DFT results

CeCr2IO8 (Cmmm)
functional: r²SCAN
zz component of the Cr electric-field-gradient tensor in its principal axis system: 3.18 ×10²¹ V/m²
quadrupole asymmetry parameter for chromium: 0.77
abs(CQ) for Cr: 11.5 MHz
highest nuclear quadrupole resonance frequency of chromium: 6.32 MHz
zz component of the I electric-field-gradient tensor in its principal axis system: 9.74 ×10²¹ V/m²
quadrupole asymmetry parameter for iodine: 0.33

Cs3YF6 (I4/mmm)
functional: GW (G0W0@r2SCAN)
computed E_gap: 9.37 eV

Cs5PTe (P4/mmm)
functional: r2SCAN+rVV10
mean net atomic charge of Cs from Bader analysis: 0.67 e
mean net atomic charge of P from Bader analysis: -1.86 e
mean net atomic charge of Te from Bader analysis: -1.47 e

Ni3Rh4 (Cm)
functional: r²SCAN
Ni–Ni nearest-neighbor distance: 2.53 angstrom
Rh–Rh nearest-neighbor distance: 2.56 angstrom
shortest Ni–Rh bond length: 2.57 angstrom